[DFT (PBE)] cubic NiO, biaxially strained by -2% in the (110) plane: crystallographic density D_x = 6.750 g/cm³, avg. NN distance r_NN = 2.065 Å, shortest O–neighbor distance in the first coordination shell = 2.065 Å, longest center-to-vertex distance in the O coordination polyhedron = 2.110 Å, strain perpendicular to the (110) plane = 2.311 % [experimental value: unstrained NiO (Fm-3m): density = 6.72 g/cm³ (298 K)]
[DFT (PBEsol)] Hg3Zn [I4/mmm, tetragonal]: crystallographic density D_x = 13.22 g/cm³, avg. NN distance r_NN = 3.089 Å, lattice parameter a = 4.369 Å, cell parameter along the c axis = 8.782 Å, d_min(Hg–any atom) = 3.089 Å
[DFT (PBEsol)] KLaZrTiO6 [F-43m]: crystallographic density D_x = 5.354 g/cm³, avg. NN distance r_NN = 2.131 Å, lattice parameter a = 8.003 Å, mean distance between the zirconium site and the 6 closest atoms = 2.060 Å
[DFT (PBE)] spinel Y2CaS4: crystallographic density D_x = 3.019 g/cm³, avg. NN distance r_NN = 2.725 Å, lattice parameter a = 11.51 Å, mean distance between the yttrium site and the 6 closest atoms = 2.754 Å [experimental value: Y2CaS4 (Yb3S4 type, Pnma): density = 3.48 g/cm³ (low-temperature modification, X-ray)]
[DFT (PBE)] HfSnTe4 [I-4, tetragonal]: crystallographic density D_x = 5.435 g/cm³, avg. NN distance r_NN = 2.761 Å, lattice parameter a = 6.495 Å, cell parameter along the c axis = 11.70 Å, mean distance between the tellurium site and the 2 closest atoms = 2.784 Å
[PBE+D3(BJ)] BiNbCl8 [C2/m]: crystallographic density D_x = 3.512 g/cm³, avg. NN distance r_NN = 2.432 Å, lattice parameter a = 11.54 Å, unit cell dimension b = 7.797 Å, cell parameter along the c axis = 8.290 Å, β (conventional cell) = 132.0 °
[DFT (PBEsol)] CsNdNi4As4 [C2/m, monoclinic]: crystallographic density D_x = 7.206 g/cm³, avg. NN distance r_NN = 2.490 Å, lattice parameter a = 12.90 Å, unit cell dimension b = 3.888 Å, cell parameter along the c axis = 7.820 Å, β (conventional cell) = 107.5 °
[DFT (PBEsol)] NiW [R-3m, rhombohedral]: crystallographic density D_x = 15.08 g/cm³, avg. NN distance r_NN = 2.646 Å, lattice parameter a = 2.681 Å, cell parameter along the c axis = 12.88 Å, mean distance between the tungsten site and the 12 closest atoms = 2.663 Å
[DFT (PBE)] Hg8S2Se3Te3 [Pm, monoclinic]: crystallographic density D_x = 7.407 g/cm³, avg. NN distance r_NN = 2.697 Å, lattice parameter a = 7.789 Å, unit cell dimension b = 4.483 Å, cell parameter along the c axis = 14.69 Å, β (conventional cell) = 90.03 °
[DFT (PBEsol)] Zn5S4Te [R-3m]: crystallographic density D_x = 5.648 g/cm³, avg. NN distance r_NN = 2.519 Å, lattice parameter a = 3.607 Å, cell parameter along the c axis = 45.62 Å, mean distance between the zinc site and the 6 closest atoms = 2.585 Å
[DFT (PBEsol)] Bi2InGaO6 [P-3m1, trigonal]: crystallographic density D_x = 7.841 g/cm³, avg. NN distance r_NN = 2.216 Å, lattice parameter a = 3.610 Å, cell parameter along the c axis = 13.11 Å, mean distance between the bismuth site and the 5 closest atoms = 2.251 Å
[DFT (PBEsol)] PtFe5 [P-3m1, trigonal]: crystallographic density D_x = 10.71 g/cm³, avg. NN distance r_NN = 2.501 Å, lattice parameter a = 2.642 Å, cell parameter along the c axis = 12.16 Å, mean distance between the iron site and the 12 closest atoms = 2.578 Å